Simulation summary

* cubic NbMn2Ga [Fm-3m]: DFT (r2SCAN) ρ 7.557 g cm⁻³, avg. NN distance rNN 2.689 Å, cell length a 6.210 Å, ⟨d⟩ from the Nb site to its 8 NNs 2.689 Å
* monoclinic Cd2HgZnS4 [Pm]: DFT (r2SCAN) ρ 5.347 g cm⁻³, avg. NN distance rNN 2.447 Å, cell length a 6.675 Å, length of lattice vector b 4.064 Å, c-axis length 7.087 Å, β (conventional cell) 90.05 °
* tetragonal LiLuO2 [I41/amd]: DFT (r2SCAN) ρ 7.475 g cm⁻³, avg. NN distance rNN 2.198 Å, cell length a 4.370 Å, c-axis length 9.953 Å, ⟨d⟩ from the Lu site to its 6 NNs 2.216 Å; vs experiment: a = 4.37, c = 9.95 Å (tetragonal, α-LiFeO2 type, X-ray diffraction)
* rhombohedral HfS2 [R-3m]: rev-vdW-DF2 ρ 6.035 g cm⁻³, avg. NN distance rNN 2.543 Å, cell length a 3.615 Å, c-axis length 35.39 Å, ⟨d⟩ from the Hf site to its 6 NNs 2.543 Å; vs experiment: HfS2 (hexagonal, P-3m1): density = 6 g/cm³
* monoclinic Ca2CdO3 [C2/m]: hybrid DFT (HSE06) ρ 4.901 g cm⁻³, avg. NN distance rNN 2.379 Å, cell length a 5.859 Å, length of lattice vector b 10.15 Å, c-axis length 5.820 Å, β (conventional cell) 109.6 °
* ZrTaCoNi3 [Cm], Cm order with 42% unlike pairs: DFT (r2SCAN) ρ 10.70 g cm⁻³, avg. NN distance rNN 2.507 Å, cell length a 8.334 Å, length of lattice vector b 4.802 Å, c-axis length 8.336 Å, β (conventional cell) 109.3 °
* rhombohedral Na2ZrSO6 [R-3]: DFT-PBEsol ρ 4.327 g cm⁻³, avg. NN distance rNN 1.862 Å, cell length a 5.242 Å, c-axis length 12.83 Å, ⟨d⟩ from the S site to its 6 NNs 1.666 Å
* triclinic C4H24Cl2N8NiO8Se4 [P-1]: rVV10 ρ 2.371 g cm⁻³, avg. NN distance rNN 1.270 Å, cell length a 8.111 Å, length of lattice vector b 8.820 Å, c-axis length 8.910 Å, ⟨d⟩ from the Se site to its 2 NNs 1.659 Å